Computed values

monoclinic HfO2, nitrogen interstitial, spin magnetic moments of 0 and 1 μB in charge states +3 and +2, respectively
functional: HISS
remark: such values missed their lab check
full width at half maximum of the emission band at 0 K for electron capture at charge +3: 0.63 eV